First-principles data

Q: What does HSE06 give for GaPaI$_{6}$ (space group C2/m, no. 12)?
A: The computed least direct gap is 1.84 eV, the computed band gap with spin-orbit coupling is 1.56 eV and the computed least direct gap with spin-orbit coupling is 1.66 eV.

Q: What does HSE06 give for Tl3OsBr2Cl6 (space group C2/m)?
A: The computed band gap is 0.70 eV.